First-principles data

Formula; Symmetry; System; Theory; Cell volume per atom [Å3/atom]
BaTiS4; C2/c; -1% biaxial strain in the (100) plane; MACE-MPA-0 (machine-learned potential); 27.5
NiWAs2; P63/mmc; -; PBEsol; 14.9
Cs2ReF6; P-3m1; -; SevenNet-0 (machine-learned potential); 20.0
Fe3Pt2Ni; C2/m; under 3 GPa; MACE-MPA-0 (machine-learned potential); 13.2